Computed values

transition-state theory on r2SCAN+rVV10 (no better than guessing on published processes) run on bare Cu(111) against SiOCH (modelled by methylated amorphous SiO2 with 2.8 Si-CH3 and 1.4 OH per nm²), initial uptake of bis(ethylcyclopentadienyl)ruthenium after the inhibitor tris(dimethylamino)(methyl)silane (100 Pa; a layer with a one-molecule gap in each cell wherever it stays, which leaves SiOCH with none), at 10 Pa precursor (remark: this method missed its lab check on sticking probabilities; first steps on ideal surfaces, not a film's selectivity; one patch of a glass that a learned potential made; the limits are for a further step that takes 1 s or no time; the slab may have a lower form; this approach missed its lab check on selectivity; uptake on Cu(111) may be too high; uptake on SiOCH may be too high) finished: lower limit of log10 of the uptake rate on Cu(111) over that on SiOCH (150 °C) = 16.4, upper limit of log10 of the uptake rate on Cu(111) over that on SiOCH (150 °C) = 22.8